Formula  Theory  Remark  Hopping diffusion barrier in the easiest direction [eV]  Hopping diffusion barrier in the second easiest direction [eV]
Mo adatom on pseudomorphic 2 ML Rh/Cu(111)  RPBE  not checked against measurements; the adatom is metastable, as it's lower once it enters or rearranges the surface; it may sink or react before it hops; the adatom is partly embedded, or the surface buckles under it; probably depends on the cell's size; the added element's arrangement is assumed  0.129  0.129